Sc2Hf2Ir3 (space group R-3m), Pd-on-Ir substitution (Pd_Ir) (11-fold site), 1 in every 21 substituted; PET-OMAD-S (machine-learned potential); substitution energy E_sub: 0.6 eV